## Rh6SrB4 [#191]
r2SCAN meta-GGA results
plasma frequency ωp: 4.58 eV
√⟨v_F²⟩: 6.69 ×10⁵ m/s
resistivity–mean free path product (ρλ): 16.3 ×10⁻¹⁶ Ω m²
lowest free-carrier plasma energy: 3.62 eV
maximum Drude plasma frequency: 6.06 eV
resistivity–mean free path product along the best axis: 9.91 ×10⁻¹⁶ Ω m²

## Ga4Mg2Sr3 [#12]
r2SCAN meta-GGA results
plasma frequency ωp: 3.10 eV
√⟨v_F²⟩: 4.60 ×10⁵ m/s
resistivity–mean free path product (ρλ): 26.1 ×10⁻¹⁶ Ω m²
lowest free-carrier plasma energy: 2.35 eV
maximum Drude plasma frequency: 3.46 eV
resistivity–mean free path product along the best axis: 20.2 ×10⁻¹⁶ Ω m²

## InPd3Ca3 [#63]
r2SCAN meta-GGA results
plasma frequency ωp: 3.60 eV
√⟨v_F²⟩: 5.17 ×10⁵ m/s
resistivity–mean free path product (ρλ): 21.2 ×10⁻¹⁶ Ω m²
lowest free-carrier plasma energy: 2.94 eV
maximum Drude plasma frequency: 4.39 eV
resistivity–mean free path product along the best axis: 15.2 ×10⁻¹⁶ Ω m²

## Au4PtMn2 [#12]
r2SCAN meta-GGA results
plasma frequency ωp: 6.07 eV
√⟨v_F²⟩: 8.64 ×10⁵ m/s
resistivity–mean free path product (ρλ): 12.6 ×10⁻¹⁶ Ω m²
lowest free-carrier plasma energy: 5.84 eV
maximum Drude plasma frequency: 6.41 eV
resistivity–mean free path product along the best axis: 11.1 ×10⁻¹⁶ Ω m²

## Pt3CoCa2Si4 [#115]
r2SCAN meta-GGA results
plasma frequency ωp: 3.46 eV
√⟨v_F²⟩: 4.44 ×10⁵ m/s
resistivity–mean free path product (ρλ): 19.1 ×10⁻¹⁶ Ω m²
lowest free-carrier plasma energy: 2.19 eV
maximum Drude plasma frequency: 3.95 eV
resistivity–mean free path product along the best axis: 14.9 ×10⁻¹⁶ Ω m²

## Au3Ba5 [#12]
r2SCAN meta-GGA results
plasma frequency ωp: 1.73 eV
√⟨v_F²⟩: 2.26 ×10⁵ m/s
resistivity–mean free path product (ρλ): 40.5 ×10⁻¹⁶ Ω m²
lowest free-carrier plasma energy: 1.56 eV
maximum Drude plasma frequency: 2.00 eV
resistivity–mean free path product along the best axis: 32.1 ×10⁻¹⁶ Ω m²

## RhSbSe [#31]
r2SCAN meta-GGA results
plasma frequency ωp: 0.89 eV
√⟨v_F²⟩: 3.16 ×10⁵ m/s
resistivity–mean free path product (ρλ): 201 ×10⁻¹⁶ Ω m²
lowest free-carrier plasma energy: 0.75 eV
maximum Drude plasma frequency: 0.99 eV
resistivity–mean free path product along the best axis: 162 ×10⁻¹⁶ Ω m²

## ZnIrCoGe [#216]
r2SCAN meta-GGA results
plasma frequency ωp: 4.94 eV
√⟨v_F²⟩: 6.50 ×10⁵ m/s
resistivity–mean free path product (ρλ): 13.6 ×10⁻¹⁶ Ω m²

## Ba6Ag5Sn [Immm]
r2SCAN meta-GGA results
plasma frequency ωp: 2.76 eV
√⟨v_F²⟩: 3.69 ×10⁵ m/s
resistivity–mean free path product (ρλ): 25.6 ×10⁻¹⁶ Ω m²
lowest free-carrier plasma energy: 2.44 eV
maximum Drude plasma frequency: 3.06 eV
resistivity–mean free path product along the best axis: 21.5 ×10⁻¹⁶ Ω m²

## In3Pd4Sr2Ge [#115]
r2SCAN meta-GGA results
plasma frequency ωp: 4.48 eV
√⟨v_F²⟩: 6.16 ×10⁵ m/s
resistivity–mean free path product (ρλ): 16.0 ×10⁻¹⁶ Ω m²
lowest free-carrier plasma energy: 3.13 eV
maximum Drude plasma frequency: 5.01 eV
resistivity–mean free path product along the best axis: 12.9 ×10⁻¹⁶ Ω m²

## AlZnNiCo [#99]
r2SCAN meta-GGA results
plasma frequency ωp: 4.40 eV
√⟨v_F²⟩: 5.36 ×10⁵ m/s
resistivity–mean free path product (ρλ): 14.3 ×10⁻¹⁶ Ω m²
lowest free-carrier plasma energy: 3.59 eV
maximum Drude plasma frequency: 4.75 eV
resistivity–mean free path product along the best axis: 11.8 ×10⁻¹⁶ Ω m²

## Ag4Pt2Ba3 [#12]
r2SCAN meta-GGA results
plasma frequency ωp: 3.27 eV
√⟨v_F²⟩: 6.06 ×10⁵ m/s
resistivity–mean free path product (ρλ): 29.4 ×10⁻¹⁶ Ω m²
lowest free-carrier plasma energy: 2.33 eV
maximum Drude plasma frequency: 3.97 eV
resistivity–mean free path product along the best axis: 20.5 ×10⁻¹⁶ Ω m²

## Cr2FeGe [Ama2]
r2SCAN meta-GGA results
plasma frequency ωp: 2.13 eV
√⟨v_F²⟩: 2.09 ×10⁵ m/s
resistivity–mean free path product (ρλ): 25.1 ×10⁻¹⁶ Ω m²
lowest free-carrier plasma energy: 2.07 eV
maximum Drude plasma frequency: 2.21 eV
resistivity–mean free path product along the best axis: 22.4 ×10⁻¹⁶ Ω m²

## Mn8Ta3Ti [#156]
r2SCAN meta-GGA results
plasma frequency ωp: 1.70 eV
√⟨v_F²⟩: 1.44 ×10⁵ m/s
resistivity–mean free path product (ρλ): 26.5 ×10⁻¹⁶ Ω m²
lowest free-carrier plasma energy: 1.47 eV
maximum Drude plasma frequency: 2.09 eV
resistivity–mean free path product along the best axis: 17.5 ×10⁻¹⁶ Ω m²

## PtHfSr [#129]
r2SCAN meta-GGA results
plasma frequency ωp: 3.50 eV
√⟨v_F²⟩: 4.15 ×10⁵ m/s
resistivity–mean free path product (ρλ): 17.7 ×10⁻¹⁶ Ω m²
lowest free-carrier plasma energy: 1.57 eV
maximum Drude plasma frequency: 4.14 eV
resistivity–mean free path product along the best axis: 12.6 ×10⁻¹⁶ Ω m²

## IrCo2ScB [#123]
r2SCAN meta-GGA results
plasma frequency ωp: 2.98 eV
√⟨v_F²⟩: 3.65 ×10⁵ m/s
resistivity–mean free path product (ρλ): 20.7 ×10⁻¹⁶ Ω m²
lowest free-carrier plasma energy: 2.52 eV
maximum Drude plasma frequency: 3.19 eV
resistivity–mean free path product along the best axis: 18.6 ×10⁻¹⁶ Ω m²